1. Sc2FeRuIn2 [Amm2]: GGA-PBEsol ΔE_mix vs. I4mm ScRuIn and I4mm ScFeIn 5.511 meV atom⁻¹
2. Hf2WCu [P4/mmm]: DFT-LDA (remark: without LO-TO splitting) highest phonon wavenumber at q = 0 (without LO–TO splitting) 169 cm-1
3. Sr6Mg3Zn2Cu [Cmmm]: r²SCAN+D4 N(E) within ~0.4 eV of EF 0.777 states/eV per atom
4. platinum monoboride (PtB) [Cmcm]: PET-OMat-S (machine-learned potential) minimum optical phonon frequency ω_min at the Γ point (imaginary modes negative) -181.7 cm-1
5. SrCa3Rh4Sn4 [I4mm]: HISS theoretical bandgap 0.00 eV
6. VMn3Sn2C2 [P3m1], on the lattice of VMn3Ga2C2: DFT-LDA (remark: doubtful) magnetic moment 0.25 μ_B/atom
7. RbK2LaCl6 [R3]: GGA-PBEsol elastic stiffness constant C33 16.07 GPa, elastic stiffness constant C44 5.81 GPa, polycrystalline Poisson's ratio ν (Hill average) 0.354, polycrystalline longitudinal sound velocity 2.952 km/s, S-wave velocity of the polycrystalline material 1.404 km/s, Debye temperature ΘD from the average sound velocity 143.6 K
8. V4AlMo3 [Fmmm]: r²SCAN N(E) within ~0.2 eV of EF 0.695 states/eV per atom
9. Li2In2S3Se [C2]: r²SCAN+SOC conduction-band effective mass 0.30 m₀
10. ScAl2Si [Cmcm]: SCAN average volume per atom 16.9 Å3/atom
11. Be4IrIn [F-43m]: HSE theoretical minimum direct band gap 1.330 eV
12. beta-molybdenum digermanide [I4/mmm], +4.5% [001]/[100] shear strain: HSE12 (remark: without LO-TO splitting) highest phonon wavenumber at q = 0 (without LO–TO splitting) 286 cm-1
13. Fe2BiSbO8 [Immm], +0.8% [100] uniaxial strain: r²SCAN+rVV10 average volume per atom 11.5 Å3/atom
14. CaNi2AgZn2 [P-3m1]: r²SCAN+rVV10 average volume per atom 16.3 Å3/atom
15. Sc3In2N5 [R-3m]: r²SCAN (remark: without LO-TO splitting) highest phonon wavenumber at q = 0 (without LO–TO splitting) 642 cm-1
16. SrRuGe3 [I4mm]: rev-vdW-DF2 (remark: doubtful: it includes the strain energy of another functional's geometry) formation energy from the elements -0.40 eV atom⁻¹